{"formula": "CsAuSe", "sg": "Cmcm", "case": "+2.25% biaxial strain in the (001) plane, other dimensions held", "xc": "PBE0@PBE", "calculated band gap [eV]": 3.24}
{"formula": "CrNbTe4", "case": "sheet", "xc": "HSE03", "calculated band gap [eV]": 0.00}
{"formula": "SiGeP2O", "sg": "P21", "case": "(010)-plane biaxial strain: +1.5%, cell clamped out of plane", "xc": "HSE06@PBE", "calculated band gap [eV]": 2.10}
{"formula": "W2Se3Te", "sg": "C2/m", "xc": "rVV10", "calculated band gap [eV]": 0.79}
{"formula": "zinc-blende copper(I) bromide", "case": "+0.8% [110] uniaxial strain", "experiment": "unstrained CuBr (cubic, F-43m): band gap = 2.94 eV (300 K, direct)", "xc": "GFN1-xTB (tight binding)", "calculated band gap [eV]": 2.18}
{"formula": "CaSrAl7Ge", "sg": "P4mm", "case": "on the lattice of BaSrAl7Ge", "xc": "rSCAN", "calculated band gap [eV]": 0.00}
{"formula": "AlGaN2", "sg": "P3m1", "xc": "HSE06 hybrid DFT", "calculated band gap [eV]": 4.23}
{"formula": "rock-salt RbCl", "sg": "Fm-3m", "experiment": "band gap = 8.5 eV (NaCl structure)", "xc": "GW (G0W0 from LDA)", "calculated band gap [eV]": 7.67}
{"formula": "AuHgSn8", "sg": "C222", "case": "+1.6% [100] uniaxial strain", "xc": "DFT-LDA", "calculated band gap [eV]": 0.00}
{"formula": "Bi2SeTe2", "case": "isolated sheet", "xc": "MS2", "calculated band gap [eV]": 0.95}
{"formula": "HfSn2S5Se", "case": "isolated sheet, both in-plane lattice constants changed by +1.2%", "xc": "PBE0@PBE", "calculated band gap [eV]": 2.15}
{"formula": "C", "sg": "R-3m", "case": "-1% biaxial strain in the (0001) plane", "experiment": "unstrained C (diamond, Fd-3m): band gap = 5.5 eV (300 K)", "xc": "mBJ", "calculated band gap [eV]": 0.00}
{"formula": "InGaCdO4", "sg": "R3m", "xc": "r²SCAN+SOC", "calculated band gap [eV]": 1.03}
{"formula": "HfPtS4", "sg": "P2/m", "case": "(100)-plane biaxial strain: +2.4%, cell clamped out of plane", "xc": "HSE06@PBE", "calculated band gap [eV]": 1.27}
{"formula": "SrSnO2", "sg": "P4mm", "xc": "HSEsol", "calculated band gap [eV]": 1.66}
{"formula": "MgZnO2", "sg": "P3m1", "case": "P3m1-ordered, unlike-pair fraction 33%", "experiment": "Mg0.5Zn0.5O (alloy): band gap = 4.5 eV (film, metastable solid solution)", "xc": "mBJ", "calculated band gap [eV]": 3.37}